{"formula": "the reaction SiHCl* → SiCl* + H* on Co/Si-terminated CoSi(100)", "xc": "optB88-vdW//rev-vdW-DF2", "remark": "not checked against measurements", "reaction energy relative to isolated adsorbed species, without coadsorbate interactions [eV]": 0.08}
{"formula": "reaction Rh(acac)(cod)* → Rh(CH3C(O)CHC(CH2)O)(cod)* + H* on Rh(111)", "case": "acac: acetylacetonate, cod: 1,5-cyclooctadiene", "xc": "optB88-vdW//rev-vdW-DF2", "remark": "this method puts whole depositions too far uphill", "reaction energy relative to isolated adsorbed species, without coadsorbate interactions [eV]": -0.22}
{"formula": "amorphous SiO2 film surface with an areal OH density of 4.1/nm²", "case": "reaction Ru(acac)2(CO)2 → Ru(acac)2(CO)* + CO (Ru(acac)2(CO)2 = bis(acetylacetonato)dicarbonylruthenium) at a full inhibitor layer of bis(dimethylamino)dimethylsilane (bound by SiMe2(NMe2)2 + H* → SiC4H12N* + C2H7N; 2.1 per nm²), less one molecule per cell,, 1.45 nm² periodic slab model", "xc": "rev-vdW-DF2//r²SCAN+rVV10", "remark": "not checked against measurements; one patch of a glass that a learned potential made; the reference layer relaxed to a lower form; the slab has a lower form", "E(adsorbed products) − E(separated reactants) [eV]": 0.93, "ΔE, separated reactants → separated products [eV]": 1.12}
{"formula": "surface reaction HCOOH(ads) + F(ads) → HCOO(ads) + HF(ads) on Mo(110)", "xc": "optB88-vdW//rev-vdW-DF2", "remark": "not checked against measurements", "reaction energy relative to isolated adsorbed species, without coadsorbate interactions [eV]": 0.62}